DFT results

tetragonal AuK₅O₂Te (P4/mmm), neutral potassium vacancy (10-fold site), cell size N_atoms = 36 by PBEsol -> calculated largest energy gap near the Fermi level 1.534 eV, calculated highest occupied to lowest unoccupied eigenvalue gap 0.000 eV
rhombohedral Bi₃GaAl₂Cs₃H₃ (R3) by r2SCAN -> calculated bandgap 0.59 eV
rhombohedral In₂Zn₂S₅ (R3m), freestanding sheet, 1-layer-thick film by vdW-DF-cx -> cleavage energy Ecl 0.90 J/m2
monoclinic Bi₂SSe₂ (Cm) by rVV10 -> Hill shear modulus 21.71 GPa, aggregate Young's modulus Y (VRH) 54.77 GPa, Poisson's ratio (Hill) 0.261
cubic RhSrAs (P2₁3), (001)-oriented surface, t_film = 9.7 Å by r2SCAN -> E_vac − EF 3.40 eV
monoclinic AlInAu₃ (P2₁/m), (010)-oriented surface, t_film = 6.4 Å by v2-sregTM -> near-Fermi-level density of states (DOS, window half-width ≈ 0.2 eV) 0.393 states/eV per atom
Sc3O (P63/mcm), neutral C interstitial, 24-atom cell, Sc-rich by PET-MAD-S 1.6 (machine-learned potential) -> formation enthalpy -1.79 eV
cubic CoAsTe (P2₁3), (001)-oriented surface, t_film = 14.8 Å by r2SCAN -> E_vac − E_VBM 4.99 eV
monoclinic AlZr₄Ge₇ (C2), neutral aluminum vacancy, cell size N_atoms = 48 by r2SCAN -> near-Fermi-level density of states (DOS, window half-width ≈ 0.4 eV) 0.279 states/eV per atom
orthorhombic CoLa₃ (Pnma), (001)-oriented surface, t_film = 13.0 Å by r2SCAN -> E_vac − EF 2.54 eV
monoclinic AlAg₂ (C2/c), (100)-oriented surface, t_film = 10.6 Å by r2SCAN -> E_vac − EF 4.16 eV
trigonal AlAuNiZr (P-3m1), (11-20)-oriented surface, t_film = 10.6 Å by HSE06 (remark: doubtful: it includes the strain energy of another functional's geometry) -> γ_surf 1.82 J/m2